First-principles data

Tl<sub>3</sub>In<sub>2</sub>I<sub>5</sub> (thallium indium iodide) (space group C2/m, no. 12)
functional: PET-MAD-S 1.6 (machine-learned potential)
remark: without LO-TO splitting
highest optical phonon frequency at Γ: 74 cm⁻¹

Pt-Ni-Cu compound PtNi<sub>2</sub>Cu<sub>3</sub> (space group P-6m2, no. 187)
functional: EAM (force field)
remark: without LO-TO splitting
highest optical phonon frequency at Γ: 280 cm⁻¹

SrCuAs (strontium copper arsenide) (space group P6<sub>3</sub>/mmc, no. 194)
functional: LDA
remark: without LO-TO splitting
highest optical phonon frequency at Γ: 219 cm⁻¹

ordered Al<sub>1.5</sub>Ga<sub>0.5</sub>O<sub>3</sub> (space group Pc, no. 7)
functional: GGA-PBEsol
remark: without LO-TO splitting
highest optical phonon frequency at Γ: 767 cm⁻¹

Ba<sub>2</sub>ScBiO<sub>6</sub> (barium scandium bismuth oxide) (space group R-3, no. 148), -2% isotropic strain within the (0001) plane
functional: SevenNet-0 (machine-learned potential)
remark: without LO-TO splitting
highest optical phonon frequency at Γ: 681 cm⁻¹

As<sub>2</sub>GeO<sub>5</sub> (space group Cmc2<sub>1</sub>, no. 36)
functional: MACE-MPA-0 (machine-learned potential)
remark: without LO-TO splitting
highest optical phonon frequency at Γ: 833 cm⁻¹

SiH<sub>3</sub>Br (bromosilane) (space group Cmc2<sub>1</sub>, no. 36)
functional: r2SCAN+D3(BJ)
remark: without LO-TO splitting
highest optical phonon frequency at Γ: 2292 cm⁻¹

Fe-Ni compound FeNi<sub>5</sub> (space group Cmmm, no. 65)
functional: GGA-PBEsol
remark: without LO-TO splitting
highest optical phonon frequency at Γ: 291 cm⁻¹

Ga2Al2N3P (space group P3m1), at 5 GPa
functional: r²SCAN
remark: without LO-TO splitting
highest optical phonon frequency at Γ: 744 cm⁻¹

Au-Cu-In compound Au<sub>3</sub>Cu<sub>2</sub>In (space group P-6m2, no. 187), cell parameters taken from Au<sub>3</sub>Ag<sub>2</sub>In
functional: r²SCAN
remark: without LO-TO splitting
highest optical phonon frequency at Γ: 154 cm⁻¹

Sc-Ru-Co-In compound ScRuCoIn (space group F-43m, no. 216)
functional: GGA-PBEsol
remark: without LO-TO splitting
highest optical phonon frequency at Γ: 226 cm⁻¹

CaAl<sub>2</sub>O<sub>4</sub> (monocalcium aluminate) (space group P2<sub>1</sub>/m, no. 11), +0.8% isotropic strain within the (001) plane
functional: HSE06
remark: without LO-TO splitting
highest optical phonon frequency at Γ: 729 cm⁻¹

Mg7HgO8 (space group R-3m)
functional: PET-OMat-S+D3(BJ) (machine-learned potential)
remark: without LO-TO splitting
highest optical phonon frequency at Γ: 652 cm⁻¹

AgGaCl<sub>3</sub>Br (space group P1, no. 1), +2% [100] uniaxial strain, lateral dimensions fixed
functional: HISS
remark: without LO-TO splitting
highest optical phonon frequency at Γ: 373 cm⁻¹

Hf<sub>2</sub>TaInC (hafnium tantalum indium carbide) (space group P4/mmm, no. 123)
functional: PET-OMat-S (machine-learned potential)
remark: without LO-TO splitting
highest optical phonon frequency at Γ: 685 cm⁻¹

InAu<sub>2</sub>Sb (indium gold antimonide) (space group R-3m, no. 166), uniaxial strain ε = +1.6% along [1-100]
functional: PET-OMat-S (machine-learned potential)
remark: doubtful: it relaxed to a cell whose proportions differ from the given one's by over 8%; without LO-TO splitting
highest optical phonon frequency at Γ: 102 cm⁻¹